DFT results

## Ti2PbBiO6 in R3
rVV10 results
volume: 15.2 Å³/atom

## ordered HfTe₁.₅S₁.₅, neutral Te monovacancy (VTe) (next to 1 S) in a sheet, 32-atom cell, from the pure elements
PET-MAD-S 1.6 (machine-learned potential) results
defect formation energy: -0.17 eV

## ordered Sb₂S₁.₅Se₁.₅ in Pmn2₁, two-dimensional structure, 2 layers
LDA results
hole mass (harmonic mean over directions): 0.901 m_e

## ordered MoSe₁.₅S₀.₅, two-dimensional structure
rSCAN results
remark: doubtful
electron affinity: 3.75 eV

## ordered AlAs₀.₅Sb₀.₅ in F4̄3m
GGA-PBEsol results
lattice constant a: 11.86 Å

## NbWSe₄, two-dimensional structure
HSE03 results
remark: doubtful: the step to a band edge, which was taken from another method's bands, may not hold here
work function: 5.50 eV

## hexagonal close-packed platinum, substitutional Au impurity (AuPt), 1 in 36
r²SCAN results
remark: doubtful
density of states within about 0.4 eV of the Fermi level: 1.460 states/eV per atom

## (100)-oriented AgBiSCl₂ surface in Cmcm, 6.0 Å film
GGA-PBEsol results
ionization energy: 6.11 eV